## ScCu3In2O6 [C2/m]
DFT (PBEsol) results
remark: doubtful
directionally averaged hole effective mass (harmonic mean): 2.752 m₀

## Sc2InBN4 [R-3m]
r2SCAN meta-GGA results
directionally averaged hole effective mass (harmonic mean): 0.736 m₀

## InGa$_2$AlO$_6$ [No. 146], -0.5% equibiaxial strain in (0001)
PW91 results
remark: doubtful
directionally averaged hole effective mass (harmonic mean): 1.610 m₀

## MgHgS$_{10}$ [No. 12]
PBE+D3(BJ) results
remark: doubtful: the gap is so narrow that the bands may be inverted
directionally averaged hole effective mass (harmonic mean): 0.516 m₀

## SrSnO$_3$ (strontium stannate) [No. 74]
DFT (PBEsol) results
remark: doubtful
directionally averaged hole effective mass (harmonic mean): 1.651 m₀

## Cd$_2$HfSnO$_6$ [No. 146]
DFT (PBE) results
directionally averaged hole effective mass (harmonic mean): 2.502 m₀
arithmetic mean of the Voigt and Reuss shear moduli: 72.60 GPa
isotropic Young's modulus in the Voigt–Reuss–Hill (VRH) scheme: 189.2 GPa
stiffness matrix element C11: 287.2 GPa
stiffness matrix element C12: 134.2 GPa

## SrPbTi$_2$O$_6$ [No. 25], -1.5% equibiaxial strain in (010)
DFT (PBEsol) results
remark: doubtful
directionally averaged hole effective mass (harmonic mean): 0.862 m₀

## AgHgSbS$_3$ [No. 9], at the lattice parameters of AgHgAsS$_3$
mBJ results
directionally averaged hole effective mass (harmonic mean): 0.776 m₀

## InAl$_2$As$_3$ [No. 156]
r2SCAN meta-GGA results
directionally averaged hole effective mass (harmonic mean): 0.217 m₀
arithmetic mean of the Voigt and Reuss shear moduli: 38.56 GPa
isotropic Young's modulus in the Voigt–Reuss–Hill (VRH) scheme: 97.58 GPa
stiffness matrix element C11: 127.2 GPa
stiffness matrix element C12: 43.11 GPa

## Zn$_6$HgTe$_7$ [No. 160]
DFT (PBE) results
directionally averaged hole effective mass (harmonic mean): 0.178 m₀

## ScGaN2 [P3m1], +1.5% biaxial strain in the (11-20) plane
WC results
remark: doubtful
directionally averaged hole effective mass (harmonic mean): 2.671 m₀

## MoW$_3$Te$_8$ [No. 44], -1.5% strain applied along the [001] axis
rev-vdW-DF2 results
directionally averaged hole effective mass (harmonic mean): 0.547 m₀
E$_{strained}$ − E$_{unstrained}$: 2.341 meV/atom
stress along the uniaxial loading direction (positive for tension): -1.949 GPa

## Pb3In2O5F2 [I4/mmm]
DFT (PBEsol) results
directionally averaged hole effective mass (harmonic mean): 0.762 m₀

## ZnCr2O4 [I41/amd], +2.25% biaxial strain in the (001) plane, other dimensions held
DFT (PBEsol) results
directionally averaged hole effective mass (harmonic mean): 2.440 m₀
largest local magnetic moment (spin contribution): 2.728 μB
E$_{strained}$ − E$_{unstrained}$: 13.30 meV/atom
average in-plane normal stress (+ tensile, − compressive): 9.379 GPa

## PbZrO$_2$Se [No. 123], at a pressure of 10 GPa
r2SCAN meta-GGA results
remark: doubtful: the cell may not be fully relaxed
directionally averaged hole effective mass (harmonic mean): 0.171 m₀

## Sc$_2$GaAlO$_6$ [No. 187], -3.6% biaxial strain in (0001), no Poisson relaxation
r2SCAN meta-GGA results
directionally averaged hole effective mass (harmonic mean): 1.246 m₀
E$_{strained}$ − E$_{unstrained}$: 48.07 meV/atom
average in-plane normal stress (+ tensile, − compressive): -21.16 GPa